1. cubic RuPd7 in Fm-3m, no. 225: DFT-r2SCAN Vzz(Ru) 1.13 ×10²¹ V/m², asymmetry parameter of the electric field gradient at Ru 0.00, absolute value of eQV_zz/h at the ruthenium nucleus 12.6 MHz, Ru NQR frequency ν_NQR (highest line) 3.78 MHz
2. SrPt2SnSb in P21/m: DFT-r2SCAN Vzz(Sr) 2.31 ×10²¹ V/m², asymmetry parameter of the electric field gradient at Sr 0.75, absolute value of eQV_zz/h at the strontium nucleus 17.0 MHz, Sr NQR frequency ν_NQR (highest line) 2.71 MHz, Vzz(Sn) -10.6 ×10²¹ V/m², asymmetry parameter of the electric field gradient at Sn 0.19
3. monoclinic C8H6BrNS2 in P21, no. 4: r2SCAN+rVV10 Vzz(N) -7.26 ×10²¹ V/m², asymmetry parameter of the electric field gradient at N 0.30, absolute value of eQV_zz/h at the nitrogen nucleus 3.59 MHz, N NQR frequency ν_NQR (highest line) 2.96 MHz, Vzz(Br) 73.4 ×10²¹ V/m², asymmetry parameter of the electric field gradient at Br 0.08
4. La2CoInO6 in P21/c: r2SCAN+U Vzz(La) -12.1 ×10²¹ V/m², asymmetry parameter of the electric field gradient at La 0.24, absolute value of eQV_zz/h at the lanthanum nucleus 60.4 MHz, La NQR frequency ν_NQR (highest line) 12.9 MHz, Vzz(Co) -0.42 ×10²¹ V/m², asymmetry parameter of the electric field gradient at Co 0.57
5. Ca2La3Bi3 in P63/mcm: r2SCAN+rVV10 Vzz(Ca) 1.41 ×10²¹ V/m², asymmetry parameter of the electric field gradient at Ca 0.00, absolute value of eQV_zz/h at the calcium nucleus 1.39 MHz, Ca NQR frequency ν_NQR (highest line) 0.297 MHz, Vzz(La) -5.54 ×10²¹ V/m², asymmetry parameter of the electric field gradient at La 0.44
6. BaAuInSn2 in I4mm: DFT-r2SCAN Vzz(Ba) 3.22 ×10²¹ V/m², asymmetry parameter of the electric field gradient at Ba 0.00, absolute value of eQV_zz/h at the barium nucleus 18.4 MHz, Ba NQR frequency ν_NQR (highest line) 9.19 MHz, Vzz(In) -8.93 ×10²¹ V/m², asymmetry parameter of the electric field gradient at In 0.00
7. tetragonal FeTiMoO6 in P42nm, no. 102: r2SCAN+U Vzz(Mo) 2.06 ×10²¹ V/m², asymmetry parameter of the electric field gradient at Mo 0.71, absolute value of eQV_zz/h at the molybdenum nucleus 1.10 MHz, Mo NQR frequency ν_NQR (highest line) 0.304 MHz
8. monoclinic C14H12B2F8N2O2 in P21/c, no. 14: r2SCAN+rVV10 Vzz(B) -0.068 ×10²¹ V/m², asymmetry parameter of the electric field gradient at B 0.85, absolute value of eQV_zz/h at the boron nucleus 0.067 MHz, B NQR frequency ν_NQR (highest line) 0.037 MHz, Vzz(O) -18.7 ×10²¹ V/m², asymmetry parameter of the electric field gradient at O 0.36
9. tetragonal Sr2Cu4AuGe3 in P-4m2, no. 115: DFT-r2SCAN Vzz(Sr) 0.84 ×10²¹ V/m², asymmetry parameter of the electric field gradient at Sr 0.84, absolute value of eQV_zz/h at the strontium nucleus 6.18 MHz, Sr NQR frequency ν_NQR (highest line) 0.969 MHz
10. monoclinic manganese disulphide in P21/m, no. 11: r2SCAN+rVV10 Vzz(Mn) -0.55 ×10²¹ V/m², asymmetry parameter of the electric field gradient at Mn 0.89, absolute value of eQV_zz/h at the manganese nucleus 4.38 MHz, Mn NQR frequency ν_NQR (highest line) 1.18 MHz
11. monoclinic Na3Ca2WO6 in C2/m, no. 12: r2SCAN+U Vzz(Ca) 2.72 ×10²¹ V/m², asymmetry parameter of the electric field gradient at Ca 0.13, absolute value of eQV_zz/h at the calcium nucleus 2.68 MHz, Ca NQR frequency ν_NQR (highest line) 0.573 MHz, Vzz(W) 2.93 ×10²¹ V/m², asymmetry parameter of the electric field gradient at W 0.11
12. triclinic MgHg2Cl6 in P-1, no. 2: r2SCAN+rVV10 Vzz(Mg) 0.89 ×10²¹ V/m², asymmetry parameter of the electric field gradient at Mg 0.93, absolute value of eQV_zz/h at the magnesium nucleus 4.27 MHz, Mg NQR frequency ν_NQR (highest line) 1.14 MHz
13. triclinic La13Mg2 in P-1, no. 2: DFT-r2SCAN Vzz(Mg) -0.27 ×10²¹ V/m², asymmetry parameter of the electric field gradient at Mg 0.94, absolute value of eQV_zz/h at the magnesium nucleus 1.30 MHz, Mg NQR frequency ν_NQR (highest line) 0.346 MHz
14. tetragonal Ca4YS5 in I4/mmm, no. 139: DFT-r2SCAN Vzz(Y) -2.63 ×10²¹ V/m², asymmetry parameter of the electric field gradient at Y 0.00
15. orthorhombic MnCuZnGa in Pmmm, no. 47: DFT-r2SCAN Vzz(Ga) 5.50 ×10²¹ V/m², asymmetry parameter of the electric field gradient at Ga 0.14, absolute value of eQV_zz/h at the gallium nucleus 22.7 MHz, Ga NQR frequency ν_NQR (highest line) 11.4 MHz
16. monoclinic Ca2MgRh2In3 in Cm, no. 8: DFT-r2SCAN Vzz(Mg) 1.19 ×10²¹ V/m², asymmetry parameter of the electric field gradient at Mg 0.48, absolute value of eQV_zz/h at the magnesium nucleus 5.73 MHz, Mg NQR frequency ν_NQR (highest line) 1.65 MHz
17. orthorhombic SrInP in Pnma, no. 62: r2SCAN+rVV10 Vzz(Sr) 3.16 ×10²¹ V/m², asymmetry parameter of the electric field gradient at Sr 0.04, absolute value of eQV_zz/h at the strontium nucleus 23.3 MHz, Sr NQR frequency ν_NQR (highest line) 3.88 MHz, Vzz(In) 12.0 ×10²¹ V/m², asymmetry parameter of the electric field gradient at In 0.40
18. rhombohedral MnWO3 in R-3, no. 148: r2SCAN+U Vzz(Mn) 2.74 ×10²¹ V/m², asymmetry parameter of the electric field gradient at Mn 0.00, absolute value of eQV_zz/h at the manganese nucleus 21.8 MHz, Mn NQR frequency ν_NQR (highest line) 6.55 MHz, Vzz(W) 34.9 ×10²¹ V/m², asymmetry parameter of the electric field gradient at W 0.00
19. tetragonal BaPd2GeSb in P4/nmm, no. 129: DFT-r2SCAN Vzz(Ba) 0.31 ×10²¹ V/m², asymmetry parameter of the electric field gradient at Ba 0.00, absolute value of eQV_zz/h at the barium nucleus 1.79 MHz, Ba NQR frequency ν_NQR (highest line) 0.893 MHz, Vzz(Ge) -8.63 ×10²¹ V/m², asymmetry parameter of the electric field gradient at Ge 0.00
20. orthorhombic bismuth(III) fluoride in Cmcm, no. 63: DFT-r2SCAN Vzz(Bi) -7.82 ×10²¹ V/m², asymmetry parameter of the electric field gradient at Bi 0.53, absolute value of eQV_zz/h at the bismuth nucleus 79.8 MHz, Bi NQR frequency ν_NQR (highest line) 13.0 MHz
21. monoclinic SrMg5Br12 in C2/m, no. 12: r2SCAN+rVV10 Vzz(Sr) 1.91 ×10²¹ V/m², asymmetry parameter of the electric field gradient at Sr 0.01, absolute value of eQV_zz/h at the strontium nucleus 14.1 MHz, Sr NQR frequency ν_NQR (highest line) 2.35 MHz
22. tetragonal Ni2ZnAl2 in P4/mbm, no. 127: DFT-r2SCAN Vzz(Ni) 1.44 ×10²¹ V/m², asymmetry parameter of the electric field gradient at Ni 0.13, absolute value of eQV_zz/h at the nickel nucleus 5.64 MHz, Ni NQR frequency ν_NQR (highest line) 2.83 MHz, Vzz(Zn) 8.50 ×10²¹ V/m², asymmetry parameter of the electric field gradient at Zn 0.00
23. HfCo6As4 in P-6m2: DFT-r2SCAN Vzz(Hf) -8.13 ×10²¹ V/m², asymmetry parameter of the electric field gradient at Hf 0.17, absolute value of eQV_zz/h at the hafnium nucleus 662 MHz, Hf NQR frequency ν_NQR (highest line) 142 MHz
24. hexagonal HoMn6Sn6 in P6/mmm, no. 191: DFT-r2SCAN Vzz(Mn) -3.87 ×10²¹ V/m², asymmetry parameter of the electric field gradient at Mn 0.55, absolute value of eQV_zz/h at the manganese nucleus 30.9 MHz, Mn NQR frequency ν_NQR (highest line) 8.80 MHz